Simulation summary

Q: What does r2SCAN meta-GGA give for Zr2CoGa3 (P63/mmc)?
A: The shortest Co–Ga distance is 2.56 angstrom and the shortest Zr–Ga distance is 2.97 angstrom.

Task: estimate the r2SCAN meta-GGA result for MgZr5Rh6 (Immm).
Answer: shortest Zr–Rh distance 2.77 angstrom and shortest Mg–Rh distance 2.85 angstrom

Task: estimate the r2SCAN meta-GGA result for monoclinic Yb8Cl17 (C2/c).
Answer: shortest Yb–Cl distance 2.70 angstrom

Task: estimate the r2SCAN+rVV10 result for monoclinic Nb4IrCo2Se12 (C2/m).
Answer: shortest Co–Se distance 2.34 angstrom, shortest Ir–Se distance 2.43 angstrom and shortest Nb–Se distance 2.53 angstrom